Calculated properties

When Fr2KCmF6 (space group I4/m) is calculated with r²SCAN, the DOS effective mass md* of the conduction band is 0.27 mₑ, the effective density of states in the conduction band at 300 K is 3.4e+18 per cm³, the energy offset of the next same-spin conduction band is 1.79 eV, the opposite-spin CB edge relative to the overall CB minimum is 0.12 eV, the DOS effective mass m*_DOS (holes) is 34 mₑ and the effective density of states at the valence band edge at 300 K is 5.1e+21 per cm³.
We ran r²SCAN on Ba2ZnRuO6 (space group Fm-3m) and found that its ωp is 1.29 eV, its RMS Fermi velocity is 1.08 ×10⁵ m/s, its electrical resistivity times electron MFP is 35.3 ×10⁻¹⁶ Ω m² and its transport spin polarization is 100 %.
When Cs2CuBrCl3 (space group I4mm) is calculated with r2SCAN+U+rVV10, the distance to the convex hull is 33 meV atom⁻¹ and the mass density is 3.95 g/cc.
We ran r²SCAN on SrCaSi4 (space group P-3m1) and found that its Sr 4d partial density of states at the Fermi level per eV per Sr atom is 0.18, its Ca 3d partial density of states at the Fermi level per eV per Ca atom is 0.17 and its Si 3p partial density of states at the Fermi level per eV per Si atom is 0.10.
When Al4(P2S6)3 (space group C2) is calculated with r2SCAN+rVV10, the band-gap shift per unit pressure is -54.8 meV/GPa, the calculated derivative of the band gap with respect to ln V is 1.43 eV and the incompressibility K is 26.2 GPa.
We ran r2SCAN shifted to the HSE06 gap on SrTcF6 (space group R-3) and found that its zero-frequency electronic refractive index is 1.62, its electronic part of the relative permittivity (εel) is 2.64, its n(589 nm) is 1.64, its Δn (long-wavelength limit) is 0.052, its double refraction for 589 nm light is 0.055 and its Abbe no. is 59.
When SrZrSe3 (space group Pnma) is calculated with r2SCAN+rVV10, the K0 is 52 GPa.
We ran r²SCAN on Ba4Cu3ScO9 (space group Pm-3n) and found that its magnitude of CQ(Cu) is 25.3 MHz, its maximum copper nuclear quadrupole resonance (NQR) frequency is 12.8 MHz and its Vzz at the Sc nucleus is 0.00 ×10²¹ V/m².
We ran r²SCAN on Ca4AuGa (space group C2/c) and found that its reflectance (λ = 450 nm) is 61 %, its reflectance (λ = 550 nm) is 66 %, its reflectance (λ = 633 nm) is 66 % and its reflectance (λ = 650 nm) is 65 %.
We ran r²SCAN on GaGe4V20S40 (space group I-4) and found that its elastic constant C11 is 122 GPa, its elastic constant C12 is 34.3 GPa, its elastic constant C13 is 41.7 GPa, its elastic constant C33 is 119 GPa, its elastic constant C44 is 53.1 GPa and its elastic constant C66 is 46.6 GPa.
We ran r²SCAN on Ba2Ag6ZnGa (space group R-3m) and found that its colour parameter L* is 84, its a* (CIELAB colour) is -2, its colour coordinate b* is 12 and its CIELAB chroma C* is 12.
We ran r²SCAN on Zr2MoIr (space group P4/mmm) and found that its density of states at the Fermi level is 0.69 per eV per atom.